Calculated properties

| formula | system | functional | remark | result |
|---|---|---|---|---|
| CoCl2 (10-14) surface | reaction Co* + 2 Cl* + 2 NMe3(g) → Co vacancy + CoCl2(NMe3)2(g) at a top Co atom (originally bonded to 5 Cl), surface unit cell of 1.49 nm² | HSE06-D3(BJ)//r2SCAN+rVV10 | not checked against measurements | overall reaction energy, normalized per atom removed 0.41 eV |
| SrTiO3 (perovskite, 8 f.u. cell, 5 Sn in place of Ti) | one quasi-random atomic arrangement, lattice vectors frozen at their stress-free values, symmetry P1, pseudo-cubic axes a, b, c from shortest to longest, one domain at 0 K | GGA-PBEsol | the same calculation in r2SCAN+rVV10 missed its lab check; the cell is polar, so this may be a frozen ferroelectric's response; omits the quantum motion that keeps real SrTiO3 non-polar | average static dielectric constant 30.5; zero-frequency relative permittivity along a 31.6; static permittivity in the b direction 31.9; static ε_r along c 28.0 |